Computed values

When a 4-layer stack of H-MoTe2 in AbA BcB AbA BcB stacking (site order bottom to top, uppercase = anion, symmetric double-gate doping, T$_{el}$ = 300 K, fixed ions, ΔV = V$_{vac}$(top) − V$_{vac}$(bottom), each extrapolated to the midplane of the outermost atoms) is calculated with rev-vdW-DF2 (remark: the same calculation in r2SCAN+rVV10 missed its lab check), the electrostatic potential step at n$_{e}$ = 3×10¹³ cm⁻² is -38.5 mV.

When a rhombohedral-stacked WS$_{2}$ bilayer in the AbA BcB configuration (site order bottom to top, uppercase = anion, symmetric double-gate doping, T$_{el}$ = 300 K, fixed ions, ΔV = V$_{vac}$(top) − V$_{vac}$(bottom), each extrapolated to the midplane of the outermost atoms) is calculated with rev-vdW-DF2 (remark: the same calculation in r2SCAN+rVV10 missed its lab check), the electrostatic potential step at n$_{e}$ = 3×10¹³ cm⁻² is -21.8 mV.

When a 3-layer MoS$_{2}$ slab with the stacking sequence AbA BcB CaC (site order bottom to top, uppercase = anion, symmetric double-gate doping, T$_{el}$ = 300 K, fixed ions, ΔV = V$_{vac}$(top) − V$_{vac}$(bottom), each extrapolated to the midplane of the outermost atoms) is calculated with r²SCAN+rVV10 (remark: this method missed its lab check), the electrostatic potential step at n$_{e}$ = 3×10¹³ cm⁻² is -20.0 mV.

We ran DFT-LDA on parallel-stacked bilayer WSi$_{2}$N$_{4}$ (AbBcBbA BcCaCcB) (site order bottom to top, uppercase = anion, symmetric double-gate doping, T$_{el}$ = 300 K, fixed ions, ΔV = V$_{vac}$(top) − V$_{vac}$(bottom), each extrapolated to the midplane of the outermost atoms) (remark: the same calculation in r2SCAN+rVV10 missed its lab check) and found that its electrostatic potential step at n$_{e}$ = 3×10¹³ cm⁻² is -9.4 mV.

We ran rev-vdW-DF2 on a pair of identically oriented GaSe monolayers stacked as AbbA BccB (site order bottom to top, uppercase = anion, symmetric double-gate doping, T$_{el}$ = 300 K, fixed ions, ΔV = V$_{vac}$(top) − V$_{vac}$(bottom), each extrapolated to the midplane of the outermost atoms) (remark: the same calculation in r2SCAN+rVV10 missed its lab check) and found that its electrostatic potential step at n$_{e}$ = 3×10¹³ cm⁻² is -19.7 mV.

When an antiparallel HfSe$_{2}$ homobilayer with the stacking sequence AbC AcB (site order bottom to top, uppercase = anion, symmetric double-gate doping, T$_{el}$ = 300 K, fixed ions, ΔV = V$_{vac}$(top) − V$_{vac}$(bottom), each extrapolated to the midplane of the outermost atoms) is calculated with rev-vdW-DF2 with spin-orbit coupling (remark: the same calculation in r2SCAN+rVV10 missed its lab check), the electrostatic potential step at n$_{e}$ = 3×10¹³ cm⁻² is 21.5 mV.

We ran rev-vdW-DF2 on a 3-layer WSe$_{2}$ slab with the stacking sequence AbA BcB CaC (site order bottom to top, uppercase = anion, symmetric double-gate doping, T$_{el}$ = 300 K, fixed ions, ΔV = V$_{vac}$(top) − V$_{vac}$(bottom), each extrapolated to the midplane of the outermost atoms) (remark: the same calculation in r2SCAN+rVV10 missed its lab check) and found that its electrostatic potential step at n$_{e}$ = 3×10¹³ cm⁻² is -34.9 mV.

We ran r²SCAN+rVV10 on an α-In$_{2}$Se$_{3}$-like In$_{2}$S$_{3}$ homobilayer in AcBbA BcCaB registry (bottom layer tetrahedral side up, top layer tetrahedral side down) (site order bottom to top, uppercase = anion, symmetric double-gate doping, T$_{el}$ = 300 K, fixed ions, ΔV = V$_{vac}$(top) − V$_{vac}$(bottom), each extrapolated to the midplane of the outermost atoms) (remark: this method missed its lab check) and found that its electrostatic potential step at n$_{e}$ = 3×10¹³ cm⁻² is 4.0 mV.

We ran rev-vdW-DF2 with spin-orbit coupling on a vertical heterostructure of anti-aligned WSe$_{2}$ (bottom, AbA) and MoSe$_{2}$ (top, CbC) monolayers (sites lettered from the bottom, anions in capitals, strained to a common lattice, doped by two symmetric gates, carriers at 300 K, atoms held fixed, steps are vacuum above minus below, each extrapolated to the plane midway between the outermost atoms) (remark: the same calculation in r2SCAN+rVV10 missed its lab check) and found that its electrostatic potential step at n$_{e}$ = 3×10¹³ cm⁻² is -106.9 mV.

We ran rev-vdW-DF2 with spin-orbit coupling on a pair of identically oriented InSe monolayers stacked as AbbA BccB (site order bottom to top, uppercase = anion, symmetric double-gate doping, T$_{el}$ = 300 K, fixed ions, ΔV = V$_{vac}$(top) − V$_{vac}$(bottom), each extrapolated to the midplane of the outermost atoms) (remark: the same calculation in r2SCAN+rVV10 missed its lab check) and found that its electrostatic potential step at n$_{e}$ = 3×10¹³ cm⁻² is -18.0 mV.

When the AbA–BcB stacking of bilayer WSSe with its Se-W-S sheets in Se-to-Se contact (site order bottom to top, uppercase = anion, symmetric double-gate doping, T$_{el}$ = 300 K, fixed ions, ΔV = V$_{vac}$(top) − V$_{vac}$(bottom), each extrapolated to the midplane of the outermost atoms) is calculated with rev-vdW-DF2 (remark: the same calculation in r2SCAN+rVV10 missed its lab check), the electrostatic potential step at n$_{e}$ = 3×10¹³ cm⁻² is -14.8 mV.

When an antiparallel bilayer of PtS2 in AbC AcB stacking (sites lettered from the bottom, anions in capitals, doped by two symmetric gates, carriers at 300 K, atoms held fixed, steps are vacuum above minus below, each extrapolated to the plane midway between the outermost atoms) is calculated with DFT-LDA (remark: the same calculation in r2SCAN+rVV10 missed its lab check), the electrostatic potential step at n$_{e}$ = 3×10¹³ cm⁻² is 111.0 mV.

When a bilayer of MoSSe (Se-Mo-S from the bottom) on MoSSe (S-Mo-Se from the bottom) in AbA BcB stacking (sites lettered from the bottom, anions in capitals, doped by two symmetric gates, carriers at 300 K, atoms held fixed, steps are vacuum above minus below, each extrapolated to the plane midway between the outermost atoms) is calculated with r²SCAN+rVV10 (remark: this method missed its lab check), the electrostatic potential step at n$_{e}$ = 3×10¹³ cm⁻² is -11.8 mV.